First-principles data

Compound, System, Method, Remark, Result
pristine copper (100) substrate, "surface Cu atom (bonded to H and 8 Cu; level with the adsorbate-free surface's top heavy atom; one of 3 alike) beside reacted GeH4 (split into GeH3 (on Cu) and H (on Cu)), 0.99 nm⁻² coverage", PBEsol ΔSCF on r2SCAN+rVV10 geometries, "its lab check passed, but had no case like this; other products may be lower", "Cu 2p3/2 binding energy (referenced to the Fermi level, calibrated to one measured line) 932.62 eV; XPS chemical shift of Cu 2p3/2 from the substrate component -0.19 eV"
"silanol-terminated SiO2 (α-cristobalite, (101) face) with 4.9 single ≡Si–OH sites per nm²", "Cu atom (in CHCuO2; bonded to 2 O and C, and to 2 O of the surface) of the adsorbed product of the step O-Cu(hfac)* + HCOOH → O-Cu(O2CH)* + Hhfac (earlier: Cu(hfac)2 binds at O-H and loses hfac as Hhfac), 0.61 nm⁻² coverage", PBEsol ΔSCF on r2SCAN+rVV10 geometries, "its lab check passed, but had no case like this; its calibration, in a metal, may not carry over; the product may have lower forms; less sure, as electrons probably drifted into a level that the hole pulls down; about the mean of a spin-split line; less sure for a transition metal in a compound", "Cu 2p3/2 binding energy (referenced to the vacuum level of the adsorbate-free surface, calibrated to one measured line) 939.76 eV"